Simulation summary

Cobalt as a solute on the (111) face of Cu (Fm-3m, #225) (Co substituting for an edge Cu atom of the close-packed B-type step (triangular microfacet) on unreconstructed vicinal (332), terrace width 11.7 Å, one Co per 7.6 Å of step) was studied in PBEsol, where its local magnetic moment on Co equals 1.6 μB.

Within r2SCAN, a regular O atom near the interface of SiO2 on Si0.5Ge0.5(001) strained to Si (0.5 Å into the amorphous SiO2 from interface 1, total charge +1, reaction: H in a bond of the channel → H on the interface's O) (remark: one path at one site in one model; not checked against measurements) is found to have a reverse reaction barrier of 1.24 eV.

The reaction O-H* + O-Mg(EtCp)* → (O)2Mg* + EtCpH (later ligand exchange; following O-H* + Mg(EtCp)2 → O-Mg(EtCp)* + EtCpH; the grafted Mg is bonded to one O and one OH of the surface) on OH-terminated amorphous SiO2 (4.1 OH nm⁻²) (simulation box cross-sectional area: 1.45 nm2) was studied in transition-state theory on HSE06-D3(BJ)//r2SCAN+rVV10 (remark: r2SCAN+rVV10 missed its lab check on barriers; one patch of a glass that a learned potential made; the products lie above the transition state), where its log10 of the forward rate constant in s⁻¹ from the reactant state at 100 °C equals 5.2, its log10 of the forward rate constant in s⁻¹ from the reactant state at 200 °C equals 6.8, its log10 of the forward rate constant in s⁻¹ from the reactant state at 300 °C equals 7.8 and its log10 of the forward rate constant in s⁻¹ from the reactant state at 400 °C equals 8.6.

A Ti atom (bonded to 4 O, and to 3 O of the surface) of intact adsorbed Ti(OMe)4 on bare, unpassivated (0001) surface of the α polymorph of Al2O3 (adsorbed at an areal density of 0.73/nm²) was studied in HSE06 ΔSCF on r2SCAN+rVV10 geometries (remark: not checked against measurements; less sure, as electrons probably drifted into a level that the hole pulls down; less sure for a transition metal in a compound), where its core-level Ti 2p3/2 binding-energy shift (relative to Ti bonded to 4 O in gaseous Ti(OMe)4) equals 0.97 eV.

Al(CH3CH(CH2)CH3)2Cl* decomposition to Al(CH3CH(CH2)CH3)Cl* and CH3CH(CH2)CH3* on the Al-terminated (10-11) surface of Ni2Al3 was studied in harmonic transition-state theory on rev-vdW-DF2 (remark: this method missed its lab check on barriers), where its log10 of the forward rate coefficient in s⁻¹ at 200 °C equals 8.2, its log10 of the forward rate coefficient in s⁻¹ at 300 °C equals 9.0, its log10 of the forward rate coefficient in s⁻¹ at 400 °C equals 9.5, its log10 of the reverse reaction rate per site in s⁻¹ at unit coverages and 300 °C equals 5.5 and its common logarithm of the reaction probability per molecule striking the surface from the gas at 300 °C equals 0.0.

The (210) facet of Mo (Im-3m, #229) (Mo atom 0.55 Å beneath the top atom of a relaxed 1×1 slab, 15.5 Å thick, cleaved across a 0.70 Å interlayer gap) was studied in r2SCAN (remark: r2SCAN probably overstates the clean faces' magnetism), where its outward displacement from the ideal bulk position equals -0.05 Å, its magnitude of the lateral shift from the unrelaxed bulk position equals 0.05 Å, its q_Bader equals -0.02 e and its minimum Mo-Mo distance equals 2.562 Å.

Within HSE06 on r2SCAN geometries, an extra Ru atom in amorphous La2Hf2O7 (Fermi level at mid-gap) (remark: not checked against measurements; a learned potential made the glass) is found to have a q of the most stable charge state of 2 e.

a shorted capacitor of polar (Pca21) Hf0.5Zr0.5O2 (001) between Ti-ended TiN(111) electrodes (8 cation planes thick, ordered alloy, rock-salt TiN strained to fit the film, single domain, polarization counted from cubic fluorite, with Al in place of all the outermost cations and 1/2 O removed for each outermost cation at its top interface, at the bottom electrode) was studied in RPBE on r2SCAN+rVV10 geometries (remark: the same calculation in r2SCAN+rVV10 missed its lab check; an interface reacted; includes any change in the interface's bonding), where its ferroelectric modulation of the electron barrier height (polarisation away from minus towards the electrode) equals 0.47 eV.